Within r2SCAN+rVV10, a Ga substitutional on Cd in zinc-blende cadmium telluride in F-43m (remark: this charge state isn't settled) is found to have a nearest-neighbour Ga–Te distance, charge state 0 of 2.80 Å and a Ga displacement from the ideal lattice site, charge state 0 of 0.11 Å.